Simulation summary

## bare Ir(111) facet, reaction OH* → O* + H* (ligand's decomposition on a metal; following H2O → OH* + H), 1.02 nm² cell
transition-state theory on r²SCAN+rVV10 results
log10 of the rate constant in s⁻¹ at 100 °C: 1.3
log10 of the rate constant in s⁻¹ at 200 °C: 3.7
log10 of the rate constant in s⁻¹ at 300 °C: 5.4
log10 of the rate constant in s⁻¹ at 400 °C: 6.5

## C1 W1 (P-6m2), freestanding 1.77-nm-thick (10-10)-oriented thin film, 14 atomic layers, unlike faces with the top one C-terminated, 300 K, current along [1-210]
r2SCAN meta-GGA results
remark: not checked against measurements; magnetic here, unlike the bulk, perhaps spuriously; functionals differ widely on its moments; another spin state competes
ballistic conductance per width G/W at -0.2 eV relative to the Fermi level: 15.4 G₀/nm
ballistic conductance per width G/W at -0.1 eV relative to the Fermi level: 13.7 G₀/nm
ballistic conductance per width G/W at +0.1 eV relative to the Fermi level: 10.9 G₀/nm
ballistic conductance per width G/W at +0.2 eV relative to the Fermi level: 9.89 G₀/nm

## clean TiN(100) surface, inhibitor layer of butylphosphonic acid (bound by BuPO3H2 → PC4H10O3* + ½ H2), 1.78 nm² cell
optB88-vdW//r²SCAN+rVV10 results
remark: r2SCAN+rVV10 missed its lab check on layers' densities and losses; its electronic state is in doubt
reaction energy per molecule for raising the grafting density from 3.9 to 4.5 nm⁻²: -3.65 eV
reaction energy per molecule for raising the grafting density from 4.5 to 5 nm⁻²: -3.46 eV
reaction energy per molecule for raising the grafting density from 5 to 5.6 nm⁻²: -3.49 eV
reaction energy per molecule for raising the grafting density from 5.6 to 6.2 nm⁻²: 6.95 eV

## amorphous 3:1:2 indium-gallium-zinc oxide, O atom (bonded to 2 In and 1 Ga; 3.16 Å from the defect) at an O vacancy (charge 0; the missing O was bonded to 3 In and 1 Zn; nearest metals Zn at 1.6 Å, In at 1.9 Å, In at 2.5 Å, In at 2.9 Å and In at 3.1 Å)
LAK on r²SCAN geometries results
remark: such values missed their lab check; a learned potential made the glass; it may ionize in a larger cell
¹⁷O quadrupolar coupling constant C_Q: 3.88 MHz

## polar orthorhombic (Pca21) ZrO2, (001) film at +3% biaxial strain, single domain, axis 1 the long one and 3 along the polarization as counted from fluorite
DFT (PBEsol) results
remark: not checked against measurements
elastic modulus C11: 170 GPa
elastic modulus C22: 329 GPa
elastic modulus C33: 316 GPa
elastic modulus C23: 98 GPa
elastic modulus C13: 50 GPa
elastic modulus C12: 34 GPa

## organosilicate glass (SiCOH) with one methyl group to three Si (modelled as Si30C10O55H30), reaction Si-CH3 + HCl → Si-Cl + CH4 of one molecule with one Si-CH3 bond, at one 1.83 Å bond picked as typical, with the attacked Si bonded to 3 O and 1 C, and the leaving C to 3 H and 1 Si at angles of 110°, 110° and 112° to the bond
PBE0-D3(BJ) on r²SCAN+rVV10 geometries results
remark: barely checked against measurements; the glass is a bond-switching model; probably about 0.2 eV too low, to judge by coupled cluster on molecules
E(TS) − E(free molecule) − E(empty glass): 1.85 eV
activation energy Ea from the lowest-energy pre-reaction state at the bond: 1.91 eV

## reaction Rh(cod)(Cp)* + O* → Rh(cod)* + cyclo[CH(O)CHCHCHCH]* on Rh(111), cod: 1,5-cyclooctadiene
RPBE//rev-vdW-DF2 results
remark: this method puts whole depositions too far uphill
ΔrE for separately adsorbed species: -0.49 eV

## NiSi (Pnma), Pt on Si's site
PBEsol on r²SCAN geometries results
remark: not checked against measurements; may not be converged with the cell's size
dissolution energy of Pt with elemental bulk Pt and Si as reference states: 1.51 eV

## rutile-type TiO2, (110) film strained 25% of the way to the lattice of RuO2, space group Cmm2, the ideal rutile cell's axes a ≤ b
DFT (PBEsol) results
remark: not checked against measurements; its symmetry isn't settled
lattice parameter a: 4.569 Å
cell length b: 4.569 Å
lattice parameter c: 2.978 Å
V/f.u.: 31.08 Å^3
largest cell-angle deviation Δθ_max from 90°: 0.2 °

## alpha-quartz SiO2, C-Cu pair (C_O–Cu_i), charge +1, spin 1, about C1 symmetry, nucleus: Si with 3 O at 1.61 to 1.62 Å and 1 C at 1.79 Å, 1.79 Å from the atom with the most spin
HSE06 hybrid DFT results
remark: the ground state is unsure
Voronoi atomic spin population ρ: 0.032 electrons
PAW-sphere s spin population of the atom: -0.005 electrons
l = 1 component of the spin population in the atom's PAW sphere: -0.002 electrons
integrated d spin density inside the atomic PAW sphere: 0.013 electrons

## gas-phase reaction In(iPr)3 → InH(iPr)2 + propene
transition-state theory on r²SCAN-D4//PBE0-D3(BJ) results
remark: not checked against measurements
log10(k∞/s⁻¹) at 200 °C: -1.4
log10(k∞/s⁻¹) at 300 °C: 0.9
log10(k∞/s⁻¹) at 400 °C: 2.7

## gaseous MoBr(CO)3, name: bromotricarbonylmolybdenum
ωB97M-V//ωB97X-D3(BJ) results
Mo-centred 4d character of the orbital holding the additional electron in the structurally relaxed anion: 64 %
O-centred 2p character of the orbital holding the additional electron in the structurally relaxed anion: 20 %
C-centred 2p character of the orbital holding the additional electron in the structurally relaxed anion: 12 %
r.m.s. radius of the attached electron's orbital in the geometry-optimised anion: 1.8 Å

## single Cu_ad on clean MoO3(010) (α phase), unreacted with the surface
DFT (PBEsol) results
remark: the same calculation in r2SCAN+rVV10 missed its lab check
adatom adsorption energy vs. free atom, sign chosen so that positive means bound: 3.00 eV

## amorphous Al2O3 with 7.2 OH per nm², reaction O-H* + MoOF4 → O-MoOF3* + HF at a full inhibitor layer of acetic acid (bound by AcOH + OH* → C2H3O2* + H2O; 5.4 per nm²), less one molecule per cell,, 1.11 nm² cell, gas at 10 Pa
transition-state theory on rev-vdW-DF2//r²SCAN+rVV10 results
remark: not checked against measurements; one patch of a glass that a learned potential made; the reference layer relaxed to a lower form; the slab has a lower form; with estimated vibrations
log10 of the net turnover frequency in s⁻¹ at 250 °C, neglecting competing reactions: -8.9
log10 of the net turnover frequency in s⁻¹ at 400 °C, neglecting competing reactions: -7.1
log10 of the net turnover frequency in s⁻¹ at 550 °C, neglecting competing reactions: -5.9

## rutile TiO2 with 2 Al for Ti and 1 O vacancy in 8 formula units, lowest arrangement found, (110) film clamped to the lattice of RuO2, space group Cm
DFT (PBEsol) results
remark: not checked against measurements
lowest non-acoustic phonon frequency at the gamma point (23-atom cell, LO-TO splitting omitted): 58 1/cm
highest zone-centre optical phonon frequency in the 23-atom cell without LO-TO splitting: 843 1/cm

## an adlayer of CH3 on Si-terminated NbSi2(10-12), 1.53 nm² cell
RPBE//rev-vdW-DF2 results
remark: not checked against measurements; the surface itself rearranges; at best metastable in rev-vdW-DF2; may be far too high, as forms that rebuild the surface were set aside
E_ads per adsorbate at 11.1 nm⁻² (average, negative = bound): -1.17 eV
E_ads per adsorbate at 11.7 nm⁻² (average, negative = bound): -1.01 eV

## amorphous 4:2:3 indium-gallium-zinc oxide, O atom (bonded to 1 In, 1 Ga and 1 Zn at 1.84 to 2.22 Å), defect-free, quenched sample 1
LAK on r²SCAN geometries results
remark: such values missed their lab check; a learned potential made the glass
¹⁷O quadrupolar coupling constant C_Q: 5.49 MHz

## polar dissociation of an isolated MoHF2 molecule to MoF2⁺ and H⁻ by electron impact
PBE0-D3(BJ)//ωB97X-D3(BJ) results
remark: not checked against measurements
thermochemical threshold at 0 K: 10.79 eV

## amorphous In-Zn mixed oxide with a molar In-to-Zn ratio of 1:1, O atom (bonded to 2 In and 2 Zn; 3.18 Å from the defect) at an O vacancy (charge +2; the missing O was bonded to 1 In and 3 Zn; nearest metals Zn at 1.9 Å, In at 2.1 Å, Zn at 2.2 Å, Zn at 3.1 Å and Zn at 3.2 Å)
HSE06 on r²SCAN geometries results
remark: such values missed their lab check; a learned potential made the glass
¹⁷O quadrupolar coupling constant C_Q: 2.48 MHz

## Ru(0001)-(2×2) with 0.25 ML of O in hcp sites, surface Ru atom (bonded to 9 Ru, and to N of the adsorbate; 1.2 Å below the adsorbate-free surface's top heavy atom) beside intact adsorbed N2O, coverage 0.99 per nm²
r²SCAN ΔSCF on r²SCAN+rVV10 geometries results
remark: at best metastable, as a reacted form is lower
ruthenium 3d5/2 electron binding energy below the Fermi level after calibration against a single experimental peak: 279.73 eV
XPS chemical shift of Ru 3d5/2 from the substrate component: -0.26 eV
initial-state contribution to the Ru 3d5/2 core-level shift relative to the substrate peak: -0.27 eV
ΔBE_final(Ru 3d5/2) vs. substrate peak: 0.01 eV

## amorphous InGaZnO4 quenched at 270 K/ps, Zn atom (bonded to 3 O at 1.84 to 1.94 Å), defect-free, quenched sample 2
LAK on r²SCAN geometries results
remark: such values missed their lab check; a learned potential made the glass
⁶⁷Zn quadrupole coupling constant (C_Q): 48.4 MHz

## the reaction CuCl* + Zn* → ZnCl* + Cu* on Cu(111)
RPBE//rev-vdW-DF2 results
remark: the saddle is only one stage's, and another may be higher; a lower minimum lies just before the saddle; DFT didn't follow the whole path; the top lies below the separated reactants or products
activation barrier from reactants adsorbed at infinite separation: -0.25 eV

## gas-phase ion-pair formation e⁻ + TiCl3(OEt) → TiCl3⁻ + OEt⁺ (rearranged) + e⁻
PBE0-D3(BJ)//ωB97X-D3(BJ) results
remark: not checked against measurements
thermochemical threshold at 0 K: 8.26 eV

## surface reaction W(C2H5)F5_ads → W(C2H4)F5_ads + H_ads on single-crystal W(110)
harmonic transition-state theory on r²SCAN+rVV10//rev-vdW-DF2 results
remark: the same calculation in rev-vdW-DF2 missed its lab check on barriers; a bond is so stretched that an adsorbate may be little more than its pieces; only an estimate, as no saddle converged; a reactant or product has no intact minimum
base-10 logarithm of the per-site reverse rate constant in s⁻¹ at 300 °C and unit coverages: -0.3